First-principles data

According to r²SCAN+rVV10, a Cl dopant on a Sb site (Cl_Sb) in cubic ordered AlSb0.75As0.25 in P-43m (ordered phase of the alloy) has a distance from the Cl atom to its nearest neighbour, Al (charge +2) of 2.43 Å, a displacement of the Cl atom from the lattice site (charge +2) of 0.40 Å, a distance from the Cl atom to its nearest neighbour, Al (charge 0) of 2.35 Å and a displacement of the Cl atom from the lattice site (charge 0) of 1.06 Å.